Calculated properties

PBE gives YReMn11 (Imm2) a highest spin moment of any atom of 2.190 Bohr magnetons.

PET-OMat-S (machine-learned potential) predicts that Sb4S3Se3 (#10) (remark: doubtful: it includes the strain energy of another functional's geometry) has a ΔE_f of -0.22 eV/atom.

PBEsol gives rock salt lanthanum arsenide (#225) (+1% strain applied along the [111] axis) (remark: without LO-TO splitting) an ω_max(Γ) of 132 cm-1.

PET-OMAD-S (machine-learned potential) gives GeSi2N4 (#6) (+2% strain applied along the [010] axis) a volume of 11.2 Å3/atom.

HSEsol gives HfPtSi (#62) (biaxially strained by +2% in the (001) plane) a calculated band gap of 0.00 eV.

PBE gives zirconium mononitride (#194) (biaxially strained by +2.25% in the (10-10) plane) (remark: doubtful) an average Fermi velocity of 4.476 10⁵ m/s.

PET-OMat-S (machine-learned potential) predicts that GaAlN2 (#156) has a wavenumber of the lowest-lying optical phonon at the Brillouin zone centre (negative if imaginary) of 184.9 cm-1.

rSCAN gives Ge3Si (#156) (biaxially strained by +1.5% in the (0001) plane) an energy difference ΔE with respect to the unstrained lattice of 5.941 meV/atom and an average in-plane stress (σ_xx + σ_yy)/2 (tensile > 0) of 2.806 GPa.

PBEsol gives a 2D sheet of germanium monosulfide (constrained to the GeSe lattice) an electron affinity of 3.64 eV.

LDA predicts that a 2D sheet of cobalt(II) chloride has a WF of 5.92 eV.

PBE predicts that HfSiO4 (Cmmm) (at 6 GPa) has a cell parameter a of 6.323 Å, a b-axis lattice constant of 6.502 Å, a c-axis length of 2.952 Å, a calculated density of 7.405 g/cc, a ⟨d_NN⟩ of 1.847 Å and an average distance from the Hf site to its 6 nearest neighbors of 2.051 Å. As measured, HfSiO4 (hafnon, I41/amd) at ambient pressure has a density of 6.97 g/cm³ (calculated from X-ray cell, synthetic).

HSE06@PBE predicts that Ru4SnSi3 (#146) (constrained to the Ru4GeSi3 lattice) (remark: doubtful: the step to a band edge, which was taken from another method's bands, may not hold here) has a calculated minimum direct energy gap of 0.360 eV.